Task: estimate the DD-RSH-CAM with spin-orbit coupling result for Bi2MoO6 in Pca21.
Answer: computed energy band gap 3.62 eV
When it is measured, the optical gap is 2.84 eV (γ, powder, direct-gap Kubelka-Munk plot, 16 nm crystallites, diffuse reflectance).